an extra Rh atom in amorphous InGaZnO4, Fermi level at mid-gap by r2SCAN+rVV10 on r2SCAN geometries (remark: not checked against measurements; a learned potential made the glass) -> preferred charge state 3 e
one extra Cu atom in organosilicate glass (SiCOH) with a 1:1 methyl:Si ratio, electron chemical potential at midgap by DD-PBE0 on r2SCAN geometries (remark: not checked against measurements; the glass is a bond-switching model) -> preferred charge state 1 e
Ru atom inserted into amorphous GeSe2, electron chemical potential at midgap by r2SCAN (remark: not checked against measurements; a learned potential made the glass; the guest binds to a flaw of the glass in some cells) -> preferred charge state 0.00 e
Mg atom inserted into amorphous MgAl2O4, electron chemical potential at midgap by PBEsol on r2SCAN geometries (remark: not checked against measurements; a learned potential made the glass) -> preferred charge state 2 e
hexagonal GaN (space group No. 186), substitutional S on the N site at a mixed-type threading dislocation with b = a + c, b = 1/3⟨11-23⟩, line direction [0001], slip plane (1-100), lowest-energy core found, one defect every 10.4 Å along the line by HSE06 on r2SCAN geometries (remark: not checked against measurements) -> ground-state charge of the core-segregated defect with EF at the middle of the band gap 1 e, stable q (bulk site, EF − EV = Eg/2) 1 e, (+1/-1) transition level above the bulk valence band maximum for the defect at the dislocation core 2.07 eV
an extra Al atom in amorphous Zn2SiO4, Fermi level at mid-gap by r2SCAN+rVV10 on r2SCAN geometries (remark: not checked against measurements; a learned potential made the glass) -> preferred charge state 3 e
cubic Ge (space group No. 227), Ge vacancy in the core of a perfect screw dislocation, Burgers vector 1/2⟨110⟩, line along ⟨110⟩, core structure: glide set, reconstructed with a double period, one defect per 16.1 Å of line by HSE06 on r2SCAN geometries (remark: not checked against measurements; an electronic state is unsure) -> ground-state charge of the core-segregated defect, Fermi level 48% of the gap above the valence band edge 0.00 e, most stable charge state in the bulk with the Fermi level 48% of the way up the gap -2 e, (0/-1) transition level above the bulk valence band maximum for the defect in bulk material 0.23 eV, (-1/-2) transition level above the bulk valence band maximum for the defect in bulk material 0.34 eV, (-2/-3) transition level above the bulk valence band maximum for the defect in bulk material 0.56 eV
interstitial indium impurity in amorphous hydrogenated carbon (a-C:H, 36% H), electron chemical potential at midgap by PBEsol on r2SCAN geometries (remark: not checked against measurements; the glass is a bond-switching model; the cell was lower at charge 0, which isn't counted) -> preferred charge state 1 e
Mo atom inserted into amorphous HfAl2O5, electron chemical potential at midgap by HSE06 on r2SCAN geometries (remark: not checked against measurements; a learned potential made the glass; a higher charge may be more stable) -> preferred charge state 3 e
interstitial Cs solute atom in organically modified silicate glass (SiCOH) with two methyl groups to every three Si, electron chemical potential at midgap by r2SCAN+rVV10 on r2SCAN geometries (remark: not checked against measurements; the glass is a bond-switching model) -> preferred charge state 1 e
one additional Li atom in normal-density a-SiO2 (bond-switching model), electron chemical potential at midgap by r2SCAN+rVV10 on r2SCAN geometries (remark: not checked against measurements; the glass is a bond-switching model) -> preferred charge state 1 e
interstitial Mg in a-SiOₓ with stoichiometry parameter x = 1.5, electron chemical potential at midgap by r2SCAN+rVV10 on r2SCAN geometries (remark: not checked against measurements; the glass is a bond-switching model; no lower charge was tried) -> preferred charge state 0.00 e